Simulation summary

gaseous ZnCl(NC4H8) (name: chloro(pyrrolidino)zinc) was studied in binary-encounter-Bethe (BEB) theory on G0W0 levels//ωB97X-D3(BJ) (remark: not checked against measurements), where its electron impact energy at maximum σ_ion equals 77 eV.
wurtzite Al0.67Sc0.33N in which Hf replaces 8.33% of the cations and C replaces 8.33% of the anions (relaxed lattice parameters and positions (zero stress), one Al28Sc16Hf4C4N44 SQS, no configurational averaging) was studied in r2SCAN+rVV10, where its effective coordination number of Al equals 4.0, its mean bond length of aluminum atoms equals 1.923 Å, its effective coordination number of Sc equals 4.1, its mean bond length of scandium atoms equals 2.100 Å, its effective coordination number of Hf equals 4.2 and its mean bond length of hafnium atoms equals 2.079 Å.